DFT results

rock-salt MgSe, uniaxial [111] strain of -4.5% / PBEsol / V/N 19.7 A^3/atom
ZnHfF6 (Fm-3m) / PBEsol / formation energy per atom -3.27 eV/atom
KIrS2 (P63/mmc, no. 194) / DD-r2SCANH / calculated direct gap E_g,dir 2.297 eV
Zr3NiO (Cmcm, no. 63) / r2SCAN+rVV10 / formation energy per atom -1.44 eV/atom